Computed values

single Cr adatom at an A step (with a square microfacet) of Pt(111)
functional: transition-state theory on PBEsol
remark: the same calculation in r2SCAN+rVV10 missed its lab check on barriers
terrace diffusion hop rate per path at 25 °C: 5.9e+09 s⁻¹
terrace diffusion hop rate per path at 100 °C: 2e+10 s⁻¹
terrace diffusion hop rate per path at 250 °C: 8.1e+10 s⁻¹

isolated Ni atom adsorbed at the B-type ledge of Pd(111) (triangular microfacet geometry)
functional: transition-state theory on PBEsol
remark: the same calculation in r2SCAN+rVV10 missed its lab check on barriers; only a scale, as the barrier is under 3 kT
terrace diffusion hop rate per path at 400 °C: 2.1e+11 s⁻¹

single Ni adatom at a densely packed step edge of V(110)
functional: transition-state theory on r²SCAN+rVV10 with PBEsol's prefactor
remark: this method missed its lab check on barriers; the adatom is metastable, as it's lower once it enters or rearranges the surface
terrace diffusion hop rate per path at 25 °C: 4.1e+06 s⁻¹
terrace diffusion hop rate per path at 100 °C: 5.8e+07 s⁻¹
terrace diffusion hop rate per path at 250 °C: 1.2e+09 s⁻¹
terrace diffusion hop rate per path at 400 °C: 6.2e+09 s⁻¹

single Ta adatom at an A step (with a square microfacet) of Ir(111)
functional: transition-state theory on RPBE with r²SCAN+rVV10's prefactor
remark: the same calculation in r2SCAN+rVV10 missed its lab check on barriers
terrace diffusion hop rate per path at 25 °C: 1300 s⁻¹
terrace diffusion hop rate per path at 100 °C: 94000 s⁻¹
terrace diffusion hop rate per path at 250 °C: 1.3e+07 s⁻¹
terrace diffusion hop rate per path at 400 °C: 2e+08 s⁻¹

single Co adatom at a densely packed step edge of Rh(100)
functional: transition-state theory on RPBE with PBEsol's prefactor
remark: the same calculation in r2SCAN+rVV10 missed its lab check on barriers
terrace diffusion hop rate per path at 25 °C: 0.076 s⁻¹
terrace diffusion hop rate per path at 100 °C: 42 s⁻¹
terrace diffusion hop rate per path at 250 °C: 57000 s⁻¹
terrace diffusion hop rate per path at 400 °C: 3.1e+06 s⁻¹

single Mg adatom at an A step (with a square microfacet) of Os(0001)
functional: transition-state theory on RPBE with r²SCAN+rVV10's prefactor
remark: the same calculation in r2SCAN+rVV10 missed its lab check on barriers; only a scale, as the barrier is under 3 kT
terrace diffusion hop rate per path at 25 °C: 1.8e+11 s⁻¹
terrace diffusion hop rate per path at 100 °C: 3e+11 s⁻¹
terrace diffusion hop rate per path at 250 °C: 5.6e+11 s⁻¹
terrace diffusion hop rate per path at 400 °C: 7.9e+11 s⁻¹

single Pd adatom at an A step (with a square microfacet) of Hf(0001)
functional: transition-state theory on r²SCAN+rVV10 with PBEsol's prefactor
remark: this method missed its lab check on barriers; the slab's magnetism may be an artefact
terrace diffusion hop rate per path at 25 °C: 1.5e+07 s⁻¹
terrace diffusion hop rate per path at 100 °C: 1.6e+08 s⁻¹
terrace diffusion hop rate per path at 250 °C: 2.6e+09 s⁻¹
terrace diffusion hop rate per path at 400 °C: 1.2e+10 s⁻¹

a single In adatom at an A step (with a square microfacet) of Co(0001)
functional: transition-state theory on RPBE
remark: the same calculation in r2SCAN+rVV10 missed its lab check on barriers; only a scale, as the barrier is under 3 kT
terrace diffusion hop rate per path at 25 °C: 3.5e+11 s⁻¹
terrace diffusion hop rate per path at 100 °C: 3.8e+11 s⁻¹
terrace diffusion hop rate per path at 250 °C: 4.1e+11 s⁻¹
terrace diffusion hop rate per path at 400 °C: 4.4e+11 s⁻¹

a single Nb adatom at a close-packed step of Mo(110)
functional: transition-state theory on r²SCAN+rVV10
remark: this method missed its lab check on barriers; the slab's magnetism may be an artefact
terrace diffusion hop rate per path at 25 °C: 18000 s⁻¹
terrace diffusion hop rate per path at 100 °C: 730000 s⁻¹
terrace diffusion hop rate per path at 250 °C: 5e+07 s⁻¹
terrace diffusion hop rate per path at 400 °C: 5.1e+08 s⁻¹

isolated Ni atom adsorbed at the B-type ledge of Ag(111) (triangular microfacet geometry)
functional: transition-state theory on r²SCAN+rVV10
remark: this method missed its lab check on barriers; only a scale, as the barrier is under 3 kT
terrace diffusion hop rate per path at 25 °C: 1.6e+11 s⁻¹
terrace diffusion hop rate per path at 100 °C: 2.7e+11 s⁻¹
terrace diffusion hop rate per path at 250 °C: 4.8e+11 s⁻¹
terrace diffusion hop rate per path at 400 °C: 6.7e+11 s⁻¹